First-principles data

According to TASK on r2SCAN geometries, InP (space group F-43m) doped with 3.1×10²⁰ cm⁻³ Sc occupying 1.56% of the In sublattice (ordered doping with neutral centers, lattice parameters constrained to undoped r2SCAN+rVV10 values, excluding spin-orbit coupling) (remark: not checked against measurements) has a cell volume times rms matrix element of the dopant potential between conduction states separated by 0.93 Å⁻¹ and lying 0.88 eV from the band edge of 110 eV Å³.

At the LAK on r2SCAN+rVV10 geometries level, 2H-WSe<sub>2</sub> (P63/mmc) substitutionally doped with fluorine to 3.2×10²⁰ cm⁻³ (1% of the selenium sites) (bulk van der Waals crystal, ordered neutral dopants, lattice fixed at undoped-host r2SCAN+rVV10 values, m (Cs) site, without spin-orbit coupling) (remark: not checked against measurements; another form is close in energy, and other methods may prefer it) shows a cell volume times rms matrix element of the dopant potential between conduction states separated by 0.76 Å⁻¹ and lying 0.01 eV from the band edge of 34 eV Å³.

At the LAK on r2SCAN geometries level, Zn2SnO4 (P4122) with Ti on 3.12% of the Zn sites (7.7×10²⁰ cm⁻³) (periodic array of neutral dopants, site beside 6 O, at the undoped r2SCAN lattice, no spin-orbit coupling) (remark: not checked against measurements) shows a cell volume times rms matrix element of the dopant potential between conduction states separated by 0.63 Å⁻¹ and lying 1.11 eV from the band edge of 11 eV Å³.

At the HSE06 on r2SCAN geometries level, Nb-doped MgZnO<sub>2</sub> (Pmc2₁), 6.25% Nb_Mg, 1.3×10²¹ cm⁻³ (ordered alloy, periodically repeated neutral dopants, lattice constants fixed at the undoped r2SCAN values, no SOC) (remark: not checked against measurements) shows a cell volume times rms matrix element of the dopant potential between conduction states separated by 0.74 Å⁻¹ and lying 1.26 eV from the band edge of 58 eV Å³.

At the TASK on r2SCAN geometries level, ZnO (space group P63mc) doped with 1.2×10²¹ cm⁻³ Bi (2.78% of the Zn sublattice) (periodically repeated neutral dopants, lattice constants fixed at the undoped r2SCAN values, no SOC) (remark: not checked against measurements) shows a cell volume times rms matrix element of the dopant potential between conduction states separated by 0.60 Å⁻¹ and lying 1.05 eV from the band edge of 150 eV Å³.

At the TASK on r2SCAN geometries level, InSb (space group F-43m) doped with 9.0×10²⁰ cm⁻³ Te occupying 6.25% of the Sb sublattice (ordered doping with neutral centers, lattice parameters constrained to undoped r2SCAN+rVV10 values, excluding spin-orbit coupling) (remark: not checked against measurements) shows a cell volume times rms matrix element of the dopant potential between conduction states separated by 0.96 Å⁻¹ and lying 0.72 eV from the band edge of 37 eV Å³.

According to LAK on r2SCAN geometries, zinc-blende SiC (3C, F-43m) with 6.25% O substitution on the Si sublattice (3.0×10²¹ dopants/cm³) (periodic dopants (q = 0, site sym. mm2), undoped r2SCAN cell, w/o SOC) (remark: not checked against measurements) has a cell volume times rms matrix element of the dopant potential between conduction states separated by 1.44 Å⁻¹ and lying 0.00 eV from the band edge of 29 eV Å³.

At the TASK on r2SCAN geometries level, InN (P63mc) with S on 2.78% of the N sites (8.9×10²⁰ cm⁻³) (periodic array of neutral dopants, at the undoped r2SCAN lattice, no spin-orbit coupling) (remark: not checked against measurements) shows a cell volume times rms matrix element of the dopant potential between conduction states separated by 0.55 Å⁻¹ and lying 1.44 eV from the band edge of 38 eV Å³.

According to TASK on r2SCAN+rVV10 geometries, 2H-MoSe<sub>2</sub> (P63/mmc) substitutionally doped with rhenium to 6.7×10²⁰ cm⁻³ (4.17% of the molybdenum sites) (periodically doped bulk layered solid, neutral dopants, cell held at the pristine r2SCAN+rVV10 size and shape, no spin-orbit interaction) (remark: not checked against measurements) has a cell volume times rms matrix element of the dopant potential between conduction states separated by 0.63 Å⁻¹ and lying 0.01 eV from the band edge of 22 eV Å³.

According to r²SCAN, Zn2SnO4 (P4122) with Mo on 6.25% of the Sn sites (7.7×10²⁰ cm⁻³) (periodic array of neutral dopants, at the undoped r2SCAN lattice, no spin-orbit coupling) (remark: not checked against measurements) has a cell volume times rms matrix element of the dopant potential between conduction states separated by 0.63 Å⁻¹ and lying 1.11 eV from the band edge of 55 eV Å³.

According to LAK on r2SCAN geometries, Zn2SnO4 (P4122) with Hf on 3.12% of the Zn sites (7.7×10²⁰ cm⁻³) (periodic array of neutral dopants, site beside 6 O, at the undoped r2SCAN lattice, no spin-orbit coupling) (remark: not checked against measurements) has a cell volume times rms matrix element of the dopant potential between conduction states separated by 0.63 Å⁻¹ and lying 1.11 eV from the band edge of 60 eV Å³.

At the LAK on r2SCAN geometries level, MgZnO<sub>2</sub>:Sb (Pmc2₁, No. 26) with Sb substituting for 3.12% of the Mg (6.6×10²⁰ cm⁻³) (ordered alloy, periodically repeated neutral dopants, lattice constants fixed at the undoped r2SCAN values, no SOC) (remark: not checked against measurements) shows a cell volume times rms matrix element of the dopant potential between conduction states separated by 0.56 Å⁻¹ and lying 0.78 eV from the band edge of 230 eV Å³.

According to TASK on r2SCAN geometries, ZnSe (F-43m) with 6.25% of the Se atoms replaced by Cl (1.4×10²¹ cm⁻³) (periodically repeated neutral dopants, lattice constants fixed at the undoped r2SCAN values, no SOC) (remark: not checked against measurements) has a cell volume times rms matrix element of the dopant potential between conduction states separated by 1.11 Å⁻¹ and lying 1.25 eV from the band edge of 40 eV Å³.

According to TASK on r2SCAN geometries, SnO2 (P42/mnm) with Se on 3.12% of the O sites (1.7×10²¹ cm⁻³) (periodic array of neutral dopants, at the undoped r2SCAN lattice, site symmetry m, no spin-orbit coupling) (remark: not checked against measurements; another form is close in energy, and other methods may prefer it) has a cell volume times rms matrix element of the dopant potential between conduction states separated by 0.82 Å⁻¹ and lying 1.90 eV from the band edge of 49 eV Å³.

At the LAK on r2SCAN geometries level, anatase TiO<sub>2</sub> (I41/amd) with a 1.56% Hf fraction on the Ti sublattice (4.6×10²⁰ cm⁻³) (periodically repeated neutral dopants, lattice constants fixed at the undoped r2SCAN values, no SOC) (remark: not checked against measurements) shows a cell volume times rms matrix element of the dopant potential between conduction states separated by 0.66 Å⁻¹ and lying 0.12 eV from the band edge of 37 eV Å³.

At the LAK on r2SCAN geometries level, In<sub>2</sub>O<sub>3</sub> in the Ia-3 structure with 2.08% substitution of O by Br (9.5×10²⁰ cm⁻³) (periodically repeated neutral dopants, lattice constants fixed at the undoped r2SCAN values, no SOC) (remark: not checked against measurements) shows a cell volume times rms matrix element of the dopant potential between conduction states separated by 0.62 Å⁻¹ and lying 1.21 eV from the band edge of 22 eV Å³.

According to TASK on r2SCAN geometries, ZnO:La (P6₃mc) with [La] = 5.9×10²⁰ cm⁻³ (1.39% of Zn sites) (periodically repeated neutral dopants, lattice constants fixed at the undoped r2SCAN values, no SOC) (remark: not checked against measurements) has a cell volume times rms matrix element of the dopant potential between conduction states separated by 0.40 Å⁻¹ and lying 0.54 eV from the band edge of 61 eV Å³.

At the r2SCAN on r2SCAN+rVV10 geometries level, γ-InSe:Br (R3m) with 2% of Se replaced by Br (3.4 × 10^20 cm^-3) (bulk layered crystal, ordered array of neutral dopants, site bonded to 3 In in the upper half of its layer (along z), undoped r2SCAN+rVV10 lattice, site symmetry 3m, no SOC) (remark: not checked against measurements; another form is close in energy, and other methods may prefer it) shows a cell volume times rms matrix element of the dopant potential between conduction states separated by 0.76 Å⁻¹ and lying 0.73 eV from the band edge of 82 eV Å³.

At the TASK on r2SCAN geometries level, Zn<sub>2</sub>SnO<sub>4</sub> (P<sub>4122</sub>) with 6.25% of the Zn sites occupied by Si (1.5×10²¹ cm⁻³) (neutral dopants periodically arranged on sites of symmetry 2 with 4-fold oxygen coordination, undoped lattice constants from r2SCAN, SOC omitted) (remark: not checked against measurements; another form is close in energy, and other methods may prefer it) shows a cell volume times rms matrix element of the dopant potential between conduction states separated by 0.81 Å⁻¹ and lying 1.69 eV from the band edge of 9 eV Å³.

According to TASK on r2SCAN geometries, InN:Se (P6₃mc) with [Se] = 4.5×10²⁰ cm⁻³ (1.39% of N sites) (periodically repeated neutral dopants, lattice constants fixed at the undoped r2SCAN values, no SOC) (remark: not checked against measurements) has a cell volume times rms matrix element of the dopant potential between conduction states separated by 0.37 Å⁻¹ and lying 0.90 eV from the band edge of 43 eV Å³.

At the HSE06 on r2SCAN geometries level, CdS:Br (wurtzite, P63mc) with Br_S on 6.25% of the S sublattice, 1.2×10²¹ cm⁻³ (ordered doping with neutral centers, lattice parameters constrained to undoped r2SCAN+rVV10 values, excluding spin-orbit coupling) (remark: not checked against measurements) shows a cell volume times rms matrix element of the dopant potential between conduction states separated by 0.47 Å⁻¹ and lying 0.85 eV from the band edge of 63 eV Å³.

According to LAK on r2SCAN geometries, rutile GeO<sub>2</sub> (P42/mnm) doped with Mo on 6.25% of the Ge sites (2.2×10²¹ cm⁻³) (periodically repeated neutral dopants, lattice constants fixed at the undoped r2SCAN values, no SOC) (remark: not checked against measurements) has a cell volume times rms matrix element of the dopant potential between conduction states separated by 0.90 Å⁻¹ and lying 1.89 eV from the band edge of 41 eV Å³.

At the TASK on r2SCAN geometries level, CdTe (space group F-43m) doped with 9.0×10²⁰ cm⁻³ Al occupying 6.25% of the Cd sublattice (ordered doping with neutral centers, lattice parameters constrained to undoped r2SCAN+rVV10 values, excluding spin-orbit coupling) (remark: not checked against measurements) shows a cell volume times rms matrix element of the dopant potential between conduction states separated by 0.96 Å⁻¹ and lying 1.06 eV from the band edge of 7 eV Å³.